Simulation summary

[r2SCAN] ordered ZnS0.5Se0.5 (P3m1), (0001) in-plane biaxial strain of +1%: mean phonon thermal conductivity κph at a temperature of 300 K = 14.80 W/m·K, 300 K lattice thermal conductivity (LTC) transverse to the c axis = 15.02 W/m·K, lattice thermal conductivity in the c direction at 300 K = 14.37 W/m·K, lattice thermal conductivity (κxx + κyy + κzz)/3 at 300 K with one isotope per element = 15.59 W/m·K
[r2SCAN] ordered Hg0.5Zn0.5Te (P-4m2), (001) in-plane biaxial strain of +1.5%: mean phonon thermal conductivity κph at a temperature of 300 K = 1.878 W/m·K, 300 K lattice thermal conductivity (LTC) transverse to the c axis = 2.164 W/m·K, lattice thermal conductivity in the c direction at 300 K = 1.306 W/m·K, lattice thermal conductivity (κxx + κyy + κzz)/3 at 300 K with one isotope per element = 1.894 W/m·K
[PBEsol] cubic barium chloride (Fm-3m): mean phonon thermal conductivity κph at a temperature of 300 K = 3.126 W/m·K, lattice thermal conductivity (κxx + κyy + κzz)/3 at 300 K with one isotope per element = 3.157 W/m·K
[PET-OMat-S (machine-learned potential)] CuAu-ordered GaAlN2 (P-4m2): mean phonon thermal conductivity κph at a temperature of 300 K = 124.4 W/m·K, 300 K lattice thermal conductivity (LTC) transverse to the c axis = 138.8 W/m·K, lattice thermal conductivity in the c direction at 300 K = 95.50 W/m·K, lattice thermal conductivity (κxx + κyy + κzz)/3 at 300 K with one isotope per element = 132.5 W/m·K